Calculated properties

* κ-aluminium oxide: DD-r2SCANH Eg^dir − Eg (DD-r2SCANH) 0.00 eV
* RuSi (ruthenium monosilicide) (Pnma), (001) slab: DFT (PBEsol) specific surface energy 2.37 J m-2
* C2NTaTcW (Amm2): DFT (PBEsol) bulk modulus 388 GPa
* O25Ti12 (Cm): r2SCAN meta-GGA bulk modulus 188 GPa
* Ni-Be-Al compound Ni2BeAl (Fm-3m): r2SCAN meta-GGA D_calc 6.15 g/cm³, energy above the convex hull of competing phases 61 meV per atom, cohesive energy (E_coh) 4.68 eV per atom, D(EF) 0.51 per eV per atom
* Ni2Cd3Ge (nickel cadmium germanide) (Fd-3m): r2SCAN+rVV10 D_calc 9.45 g/cm³, energy above the convex hull of competing phases 1 meV per atom, cohesive energy (E_coh) 3.12 eV per atom, D(EF) 0.37 per eV per atom
* TiRuO3 (titanium ruthenium oxide) (R-3): r2SCAN+U+rVV10 formation enthalpy -2.13 eV per atom
* Lu4Ta12O35Se (Cm): r2SCAN meta-GGA D_calc 9.09 g/cm³, energy above the convex hull of competing phases 42 meV per atom, cohesive energy (E_coh) 7.32 eV per atom
* GdBi23TeSe29S6 (Cm): r2SCAN+rVV10 (remark: the magnetic order is undecided) net magnetic moment μ 0.12 μB/atom
* Zr3Au2C2 (zirconium gold carbide) (R-3m): r2SCAN meta-GGA net magnetic moment μ 0.00 μB/atom
* Ti15Sn4WO40 (titanium tin tungsten oxide) (P1), (010) slab: r2SCAN meta-GGA (remark: may be polar) specific surface energy 1.07 J m-2
* Cu6Ga4LaO24Rh4Y (Fd-3): r2SCAN meta-GGA D_calc 7.01 g/cm³, energy above the convex hull of competing phases 22 meV per atom, cohesive energy (E_coh) 4.84 eV per atom
* RbPt2IrSe6 (C2/m): r2SCAN+rVV10 cell volume per atom 24.3 A^3/atom
* Hf6NTe2 (P21): r2SCAN meta-GGA modulus of rigidity (G) 29 GPa, Young's modulus E 75 GPa
* O9Si4Sr (C2/m): HSE06 hybrid DFT calculated energy gap 6.58 eV
* Ti4RuSe8 (titanium ruthenium selenide) (P-3m1): r2SCAN meta-GGA modulus of rigidity (G) 48 GPa, Young's modulus E 117 GPa
* Lu2Te3 (lutetium(III) telluride) (R-3m): r2SCAN meta-GGA net magnetic moment μ 0.00 μB/atom
* BaHf9N12 (barium hafnium nitride) (C2/m): r2SCAN+rVV10 formation enthalpy -1.87 eV per atom
* Sc-Ag-Ga compound Sc2AgGa (Fm-3m): r2SCAN meta-GGA cell volume per atom 19.4 A^3/atom
* CrV3O9 (chromium vanadium oxide) (P63/mmc): HSE06 hybrid DFT calculated smallest direct gap 3.37 eV
* Ca2AuSi3 (calcium gold silicide) (P6/mmm): r2SCAN meta-GGA modulus of rigidity (G) 54 GPa, Young's modulus E 130 GPa
* Cs2BaCaH6 (cesium barium calcium hydride) (Fm-3m), (100) slab: r2SCAN meta-GGA specific surface energy 0.28 J m-2
* LaOBr (I4/mmm): r2SCAN meta-GGA net magnetic moment μ 0.00 μB/atom
* Be32NiTe32 (beryllium nickel telluride) (R3m): r2SCAN meta-GGA D_calc 5.06 g/cm³, energy above the convex hull of competing phases 30 meV per atom, cohesive energy (E_coh) 3.49 eV per atom